Computed values

r2SCAN+rVV10 on rescaled rev-vdW-DF2 geometries gives an interstitial O atom beneath the Pd(111) surface (oxygen overlayer of 10.1 atoms/nm² (6 per cell), most loosely bound atom at its most stable interstitial site 2.15–4.3 Å deep, others left adsorbed) (remark: the same calculation in rev-vdW-DF2 missed its lab check on pure metals) an energy referenced to oxygen adsorbed on the surface of 0.64 eV.
HSE06 at r2SCAN's lattice predicts that H_i-Nb_Hf in baddeleyite-type hafnium dioxide (charge -1, C1 symmetry, local vibrational mode: the 2nd highest of 3) has a vibrational frequency in the harmonic approximation of 1256 1/cm.